Computed values

IrAg2CuAl4 (P3m1), (11-20) surface, 6.3 Å film by hybrid DFT (HSE06) (remark: doubtful: the cells may differ in a second way, such as a distortion that only some of them made, so their differences needn't come from the stated change) => vacuum work function 4.6 eV
Ti4Nb3 (I4/mmm), (110) face, film 4.6 angstroms in thickness by HISS => vacuum work function 4.4 eV